DFT results

G0W0 from r2SCAN run on Cs₂Cd₃Nb₂S₉ in P1, #1, gap: G0W0, wavelength: 589, thickness: 500 finished: calculated band gap by G0W0 to which the spectrum is moved = 3.59 eV